r²SCAN+rVV10 run on GaSe2 (P1) finished: m* of holes at 3° from the a-axis = 0.71 mₑ, m* of holes at 3° from the normal to (001) = 1.8 mₑ, effective mass of holes at 10° to the b-axis = 4.7 mₑ
r2SCAN run on BaMnPoO6 (No. 149) finished: m* of holes parallel to the (001) plane = 22 mₑ, hole mass parallel to the c-axis = 17 mₑ